Simulation summary

- Co1 Ge4 Mn2 Ru1 Y2 (C222): r2SCAN meta-GGA E$_{form}$ -0.63 eV atom⁻¹
- TaNiSi (F-43m): HSE06 hybrid DFT E$_{form}$ -0.37 eV atom⁻¹
- C1 Rh3 Sc1 (Pm$\bar{3}$m): r2SCAN meta-GGA E$_{form}$ -0.58 eV atom⁻¹
- In5 N1 Sb4 (I$\bar{4}$): HSE06 hybrid DFT E$_{form}$ -0.07 eV atom⁻¹
- Hf1 Ir1 Y1 Zn1 (F$\bar{4}$3m): r2SCAN-L E$_{form}$ -0.55 eV atom⁻¹
- ordered In$_{0.4}$Al$_{0.6}$As$_{0.4}$Sb$_{0.6}$ (Imm2): DFT-LDA (remark: doubtful: it includes the strain energy of another functional's geometry) E$_{form}$ -0.18 eV atom⁻¹
- Pt2 Rb1 Se3 (R$\bar{3}$m): PET-OMat-S (machine-learned potential) E$_{form}$ -0.66 eV atom⁻¹
- ordered In$_{0.25}$Ga$_{0.75}$Te$_{0.75}$S$_{0.25}$ (P3m1): PET-OMAD-S+D3(BJ) (machine-learned potential) E$_{form}$ -0.33 eV atom⁻¹
- La3 Ru1 Zn2 (P4/mmm): OFR2 E$_{form}$ -0.24 eV atom⁻¹
- As1 Cs4 P1 Zn1 (R3m): r2SCAN meta-GGA E$_{form}$ -0.56 eV atom⁻¹
- Ba2 Er1 O6 Ta1 (Fm$\bar{3}$m): r2SCAN meta-GGA E$_{form}$ -3.45 eV atom⁻¹
- Al4 Ga2 La1 (Cmmm): DFT-LDA E$_{form}$ -0.30 eV atom⁻¹
- Ag1 B1 O2 (I$\bar{4}$2d): DFT-LDA E$_{form}$ -1.77 eV atom⁻¹
- CsGeSb (P3m1): BEEF-vdW E$_{form}$ -0.27 eV atom⁻¹
- ordered Li$_3$As$_{0.5}$P$_{0.5}$ (P$\bar{6}$m2): r2SCAN meta-GGA E$_{form}$ -0.83 eV atom⁻¹
- C2 Mo1 Ta1 (P$\bar{6}$): SCAN E$_{form}$ 0.01 eV atom⁻¹
- TiZnSb (P4/nmm): PET-OMat-S (machine-learned potential) E$_{form}$ -0.15 eV atom⁻¹
- MgCdSe2 (Cm): PET-OMat-S (machine-learned potential) E$_{form}$ -0.94 eV atom⁻¹
- ordered KAlSe$_{1.5}$S$_{0.5}$ (P1): DFT (PBEsol) E$_{form}$ -1.13 eV atom⁻¹
- ordered BeZn$_{0.5}$Cd$_{0.5}$S$_2$ (Pm): DFT (PBEsol) E$_{form}$ -0.88 eV atom⁻¹
- Ca1 Se4 Sn3 (Cmmm): PBEsol+SOC (remark: doubtful: it includes the strain energy of another functional's geometry) E$_{form}$ -0.82 eV atom⁻¹
- C3 Ti1 Zr2 (I4/mmm): DFT-LDA E$_{form}$ -0.87 eV atom⁻¹
- LaLuS3 (Cmcm): MACE-MPA-0 (machine-learned potential) E$_{form}$ -2.17 eV atom⁻¹
- MgAg4Zn2Ga (P4/mmm): DFT (PBEsol) E$_{form}$ -0.10 eV atom⁻¹
- Co2 Mo2 Ni1 Pt1 (P4/mmm): PET-OMat-S (machine-learned potential) E$_{form}$ 0.10 eV atom⁻¹
- Ga2 Ni1 V1 (P4/mmm): DFT (PBEsol) E$_{form}$ -0.32 eV atom⁻¹
- N3 Nb1 V1 Zr1 (P$\bar{3}$m1): MS-PBEl E$_{form}$ -1.13 eV atom⁻¹
- BaY2O4 (Fd-3m): HSE06 hybrid DFT E$_{form}$ -3.47 eV atom⁻¹
- Ni2 Pd1 Sn1 (P4/mmm): SCAN (remark: doubtful: it includes the strain energy of another functional's geometry) E$_{form}$ -0.20 eV atom⁻¹
- Hg4Se3Te (R3m): DFT-LDA E$_{form}$ -0.17 eV atom⁻¹
- Hf1 In4 W1 (F$\bar{4}$3m): DFT (PBEsol) E$_{form}$ 0.66 eV atom⁻¹
- K2Na3H5 (C2/m): r2SCAN+SOC E$_{form}$ -0.27 eV atom⁻¹